{"compound": "RhVTa₂", "space_group": "P4/mmm", "method": "DFT (PBEsol)", "elastic stiffness coefficient c13 [GPa]": 182.9, "elastic stiffness coefficient c33 [GPa]": 342.0, "elastic stiffness coefficient c44 [GPa]": 79.76, "Hill-averaged Poisson ratio": 0.369, "polycrystalline longitudinal sound velocity [km s⁻¹]": 4.823, "vt (polycrystal) [km s⁻¹]": 2.200}
{"compound": "ZnSrC₂O₆", "space_group": "R3̄", "method": "BEEF-vdW", "elastic stiffness coefficient c13 [GPa]": 52.83, "elastic stiffness coefficient c33 [GPa]": 89.92, "elastic stiffness coefficient c44 [GPa]": 28.03, "Hill-averaged Poisson ratio": 0.340, "polycrystalline longitudinal sound velocity [km s⁻¹]": 5.649, "vt (polycrystal) [km s⁻¹]": 2.784}